formula, system, functional, remark, most stable defect charge state with the Fermi energy at the valence-band maximum of Al0.25Ga0.75N [e], most stable defect charge when the Fermi energy is at the bottom of the Al0.25Ga0.75N conduction band [e]
interstitial H at the interfaces of Si3N4 on both polar surfaces of Al0.25Ga0.75N, "in amorphous Si3N4, 5.4 Å from interface 2 with N-face Al0.25Ga0.75N(000-1), bonded to 1 N in charge state +1 and to 1 Si in charge state -1", HISS, one site in one model; shallow levels aren't counted, 1, -1
Al2O3/Al0.25Ga0.75N(0001) interface with a nearby oxygen vacancy, "4.8 Å into amorphous Al2O3 from interface 1 (Ga face, (0001), of Al0.25Ga0.75N), site bonded to 3 Al", HISS, one site in one model; shallow levels aren't counted; a nearby site is lower; a lower state of another sort isn't counted; a lower structure may be missing, 2, 0.00
interstitial H at the interfaces of SiO2 on both polar surfaces of Al0.25Ga0.75N, "4.8 Å into the Al0.25Ga0.75N from interface 2, the N face, (000-1), of Al0.25Ga0.75N against SiO2, bonded to 1 N at charge +1, bonded to 2 Al + 1 Ga at charge -1", HISS, one site in one model; shallow levels aren't counted, 1, -1